According to HSE06 hybrid DFT, C on Al's site in alpha-Al2O3 (R-3c) (neutral, 1 unpaired electron, C relaxed off the site) has an on-site force constant of C (softest direction) of 15.2 eV/Å², an on-site force constant of C (intermediate direction) of 43.3 eV/Å² and an on-site force constant of C (stiffest direction) of 43.3 eV/Å².

According to HSE06 hybrid DFT, substitutional carbon in diamond-cubic germanium (uncharged) has an on-site force constant of C (in any direction) of 12.2 eV/Å².